Computed values

compound  symmetry  case  functional  B_0 [GPa]
SrLaSi4  I-4m2  -  PET-MAD-S 1.6 (machine-learned potential)  61
Hf3TiC2N2  P4mm  -  GGA-PBEsol  263
ZnSiPSb  Cc  -  MACE-MPA-0 (machine-learned potential)  68
Ga8P3As4Sb  Pm  -  GFN1-xTB (tight binding)  61
MgSc2Ir  P4/mmm  -  HSE  73
HfTa2AlC4  Pmmm  -  PET-OMAD-S (machine-learned potential)  274
MoRu7  Cmm2  -  PET-OMat-S (machine-learned potential)  284
Mg2PbGeN4  Pmn21  -  PET-OMat-S (machine-learned potential)  118
InAlS3  R3m  -  rev-vdW-DF2  42
Ba2ZnAgN  P4/mmm  -  SevenNet-0 (machine-learned potential)  40
HfIr5Al4  P4/mmm  -  GGA-PBEsol  243
Na3Ag3Sb2  R-3m  -  GGA-PBEsol  30
Rb2PdF5  P4/mmm  -  GGA-PBEsol  23
Li2CdI4  I-42m  -  B3LYP+SOC  8
Fe6Co3Ni  Amm2  -  EAM (force field)  173
ordered Al0.25Ga0.75N  P-43m  -  r²SCAN  198
ZnRuAs  P4/nmm  -  GGA-PBEsol  143
Ba2MgS2Br2  I4/mmm  -  GGA-PBEsol  40
TeAsBr  P3m1  -  PET-OMat-S+D3(BJ) (machine-learned potential)  22
Li2Cd2PBi  R3m  -  SevenNet-l3i5 (machine-learned potential)  34
Ti6Sn2O  P-3m1  -  MACE-MPA-0 (machine-learned potential)  137
TiNb2Si2  P4/mbm  -  GGA-PBEsol  193
Ag2InGaO4  R-3m  1 + 1 superlattice  PET-OMAD-S+D3(BJ) (machine-learned potential)  138
Ba2ZnSbO6  Fm-3m  -  GGA-PBEsol  114